First-principles data

When intermetallic LaNiAgAl$_{5}$ in #44 is calculated with r2SCAN meta-GGA, the NN Ni–Al separation is 2.29 Å, the NN Ag–Al separation is 2.49 Å and the NN La–Ni separation is 3.20 Å.
We ran r2SCAN meta-GGA on L12 Pt$_{3}$In and found that its interband ε$_{2}$ at 0.5 eV is 19, its interband ε$_{2}$ at 0.75 eV is 31, its interband ε$_{2}$ at 1 eV is 31, its interband ε$_{2}$ at 1.25 eV is 22, its interband ε$_{2}$ at 1.5 eV is 27 and its interband ε$_{2}$ at 2 eV is 42.
We ran HSE06 hybrid DFT on Fe$_{2}$CrCl$_{8}$ (iron chromium chloride) in #8 and found that its computed direct gap E$_{g}$^dir is 1.35 eV.
We ran HSE06 hybrid DFT on Cs$_{2}$Ba(O$_{2}$)$_{2}$ in #122 and found that its computed direct gap E$_{g}$^dir is 4.22 eV and its bandgap calculated with spin–orbit coupling (SOC) is 4.11 eV.
When Sr3Pt3Zn2 in Cmcm is calculated with r2SCAN meta-GGA, the absorption cross section per particle volume (C$_{abs}$/V) for a small sphere immersed in water, 400 to 700 nm is 22 μm²/μm³ and the absorption cross section per particle volume (C$_{abs}$/V) for a small sphere immersed in water, 700 to 1350 nm is 7.2 μm²/μm³.
When La3Ag8Zn3 in C2/m is calculated with r2SCAN meta-GGA, the average volume per atom is 21 Å³/atom.
We ran r2SCAN meta-GGA on intermetallic Y$_{6}$Ir$_{5}$ in #71 and found that its Y 4d orbital occupancy per atom is 2.1, its occupied Y 4d band center relative to the Fermi level is -2.56 eV, its Ir 5d orbital occupancy per atom is 8.1 and its occupied Ir 5d band center relative to the Fermi level is -2.51 eV.
We ran r2SCAN meta-GGA on intermetallic MnRh$_{4}$CuGa$_{2}$ in #123 and found that its bulk modulus is 207 GPa.